DFT results

Calculations on aragonite-type lanthanum borate (window: 650 850) with r2SCAN yield a frequency of the strongest IR mode between 650 and 850 cm⁻¹ of 701 1/cm, an IIR of the most intense line in the range 650–850 cm⁻¹ of 238 km/mol per formula unit, a total IR intensity per unit volume between 650 and 850 cm⁻¹ of 3.85 km/mol per Å³, a strongest IR line intensity at 650–850 cm⁻¹ normalized to the sum over the entire spectrum of 6 % and a highest zone-centre vibrational wavenumber excluding the longitudinal-optical (LO) shift of 1381 1/cm.